Computed values

| crystal | case | theory | remark | Cl–Mo bond length [Å] | Cl(adsorbate)-Cu(surface) bond distance [Å] | height along the surface normal, measured from the adsorbate-free slab's topmost heavy atom [Å] |
|---|---|---|---|---|---|---|
| clean Cu(111) | Cl atom (in Cl3Mo; bonded to Mo, and to Cu of the surface; one of 2 alike) of the adsorbed product of the step MoCl4* → MoCl3* + Cl* (earlier: MoCl5 dissociates at its bond to Cl), coverage 1.14 per nm² | r2SCAN+rVV10 | the product may have lower forms | 2.36 | 2.41 | 2.5 |